Relaxed structures from a DFT study of CO adsorbed on Al/Ir-terminated IrAl(110) precovered with 4.9 I per nm²

They can include metastable forms and reference structures, such as a clean host or a free molecule. Learned potentials proposed many of the starting structures, and made any amorphous part.

A slab (Al32CI5Ir32O), relaxed in rev-vdW-DF2 with the first 32 atoms held:
71
Lattice="10.4141 0 0 -3.4714 9.8185 0 0 0 22.5" pbc="T T F"
Ir 0.868 1.227 6
Al 3.471 1.227 6
Ir 6.075 1.227 6
Al 8.678 1.227 6
Al 0 3.682 6
Ir 2.603 3.682 6
Al 5.207 3.682 6
Ir 7.81 3.682 6
Ir -0.868 6.136 6
Al 1.736 6.136 6
Ir 4.339 6.136 6
Al 6.943 6.136 6
Al -1.736 8.591 6
Ir 0.868 8.591 6
Al 3.471 8.591 6
Ir 6.075 8.591 6
Al 0 0 8.126
Ir 2.603 0 8.126
Al 5.207 0 8.126
Ir 7.81 0 8.126
Ir -0.868 2.455 8.126
Al 1.736 2.455 8.126
Ir 4.339 2.455 8.126
Al 6.943 2.455 8.126
Al -1.736 4.909 8.126
Ir 0.868 4.909 8.126
Al 3.471 4.909 8.126
Ir 6.075 4.909 8.126
Ir -2.603 7.364 8.126
Al 0 7.364 8.126
Ir 2.603 7.364 8.126
Al 5.207 7.364 8.126
Ir 0.87 1.216 10.228
Ir 6.048 1.248 10.243
Ir 7.818 3.671 10.22
Ir -0.835 6.117 10.21
Ir 4.346 6.129 10.207
Al 6.957 6.128 10.231
Ir 0.86 8.594 10.218
Al 3.473 8.601 10.232
Ir 6.088 8.589 10.211
Al 3.459 1.207 10.281
Al 8.68 1.223 10.264
Al 0.024 3.667 10.279
Ir 2.659 3.651 10.257
Al 5.227 3.688 10.268
Al 1.756 6.125 10.262
Al -1.734 8.582 10.273
Ir -0.772 2.362 12.303
Ir 0.887 4.945 12.317
Ir 6.177 4.899 12.28
Ir -2.544 7.253 12.273
Ir 2.695 7.361 12.262
Ir -0.815 9.719 12.339
Ir 4.394 9.741 12.273
Al 5.241 7.346 12.392
Al 1.72 9.806 12.415
Al 1.762 2.42 12.452
Ir 4.389 2.448 12.467
Al 7.018 2.439 12.468
Al -1.645 4.834 12.458
Al 3.525 4.924 12.496
Al 0.044 7.33 12.469
Al -3.445 9.761 12.554
C 4.522 2.467 14.332
I 6.569 6.347 14.676
I 3.102 8.877 14.664
I 1.698 0.133 14.922
I 8.661 2.766 14.859
I 1.782 4.736 14.906
O 4.645 2.473 15.483

A slab (Al32CI5Ir32O), relaxed in rev-vdW-DF2 with the first 32 atoms held:
71
Lattice="10.4141 0 0 -3.4714 9.8185 0 0 0 22.5" pbc="T T F"
Ir 0.868 1.227 6
Al 3.471 1.227 6
Ir 6.075 1.227 6
Al 8.678 1.227 6
Al 0 3.682 6
Ir 2.603 3.682 6
Al 5.207 3.682 6
Ir 7.81 3.682 6
Ir -0.868 6.136 6
Al 1.736 6.136 6
Ir 4.339 6.136 6
Al 6.943 6.136 6
Al -1.736 8.591 6
Ir 0.868 8.591 6
Al 3.471 8.591 6
Ir 6.075 8.591 6
Al 0 0 8.126
Ir 2.603 0 8.126
Al 5.207 0 8.126
Ir 7.81 0 8.126
Ir -0.868 2.455 8.126
Al 1.736 2.455 8.126
Ir 4.339 2.455 8.126
Al 6.943 2.455 8.126
Al -1.736 4.909 8.126
Ir 0.868 4.909 8.126
Al 3.471 4.909 8.126
Ir 6.075 4.909 8.126
Ir -2.603 7.364 8.126
Al 0 7.364 8.126
Ir 2.603 7.364 8.126
Al 5.207 7.364 8.126
Ir 0.888 1.222 10.204
Ir 6.077 1.22 10.225
Al 8.684 1.228 10.231
Ir 2.612 3.668 10.233
Ir 7.788 3.698 10.248
Ir -0.852 6.116 10.214
Ir 4.387 6.104 10.243
Al -1.713 8.579 10.225
Ir 0.905 8.578 10.216
Ir 6.093 8.577 10.197
Al 3.482 1.216 10.273
Al 0.008 3.673 10.264
Al 5.201 3.656 10.286
Al 1.769 6.12 10.293
Al 6.97 6.134 10.269
Al 3.486 8.576 10.272
Ir 4.419 2.34 12.339
Ir -0.793 2.354 12.264
Ir 0.96 4.794 12.314
Ir -2.462 7.333 12.275
Ir 2.767 7.303 12.339
Ir -0.777 9.685 12.26
Ir 4.47 9.784 12.265
Al 6.949 2.42 12.421
Al 0.136 7.271 12.399
Al 5.312 7.36 12.424
Al -3.405 9.786 12.39
Al 1.783 2.371 12.531
Al 3.513 4.848 12.481
Al -1.651 4.873 12.493
Ir 6.157 4.883 12.487
Al 1.811 9.764 12.55
C 6.178 5 14.352
I 8.33 1.492 14.65
I -2.069 8.794 14.661
I 3.445 2.62 14.914
I -0.097 5.031 14.868
I 2.209 8.205 14.895
O 6.228 5.077 15.507

A slab (Al32CI5Ir32O), relaxed in rev-vdW-DF2 with the first 32 atoms held:
71
Lattice="10.4141 0 0 -3.4714 9.8185 0 0 0 22.5" pbc="T T F"
Ir 0.868 1.227 6
Al 3.471 1.227 6
Ir 6.075 1.227 6
Al 8.678 1.227 6
Al 0 3.682 6
Ir 2.603 3.682 6
Al 5.207 3.682 6
Ir 7.81 3.682 6
Ir -0.868 6.136 6
Al 1.736 6.136 6
Ir 4.339 6.136 6
Al 6.943 6.136 6
Al -1.736 8.591 6
Ir 0.868 8.591 6
Al 3.471 8.591 6
Ir 6.075 8.591 6
Al 0 0 8.126
Ir 2.603 0 8.126
Al 5.207 0 8.126
Ir 7.81 0 8.126
Ir -0.868 2.455 8.126
Al 1.736 2.455 8.126
Ir 4.339 2.455 8.126
Al 6.943 2.455 8.126
Al -1.736 4.909 8.126
Ir 0.868 4.909 8.126
Al 3.471 4.909 8.126
Ir 6.075 4.909 8.126
Ir -2.603 7.364 8.126
Al 0 7.364 8.126
Ir 2.603 7.364 8.126
Al 5.207 7.364 8.126
Ir 0.877 1.217 10.209
Al 3.498 1.215 10.223
Ir 6.138 1.19 10.217
Al 0.008 3.68 10.241
Ir 2.628 3.672 10.211
Ir 7.819 3.683 10.221
Ir -0.865 6.134 10.227
Ir 4.348 6.121 10.232
Ir 0.884 8.562 10.209
Al 8.709 1.23 10.272
Al 5.221 3.669 10.267
Al 1.745 6.123 10.276
Al 6.947 6.138 10.297
Al -1.729 8.584 10.261
Al 3.483 8.554 10.273
Ir 6.062 8.609 10.255
Ir -0.727 9.785 12.244
Ir 4.444 2.318 12.265
Ir -0.745 2.425 12.299
Ir 0.949 4.797 12.279
Ir 6.148 4.795 12.331
Ir 2.71 7.25 12.324
Ir -2.475 7.345 12.325
Al 1.806 2.407 12.391
Al 7.02 2.419 12.416
Al 5.286 7.286 12.446
Al 1.83 9.718 12.393
Al -1.735 4.924 12.461
Al 0.069 7.315 12.53
Al -3.366 9.811 12.516
Ir 4.424 9.779 12.47
Al 3.523 4.823 12.551
C 7.821 0.136 14.329
I 3.177 1.457 14.646
I -0.366 3.902 14.68
I 5.172 5.004 14.902
I 1.663 7.565 14.884
I 7.468 8.199 14.894
O 7.792 0.265 15.479
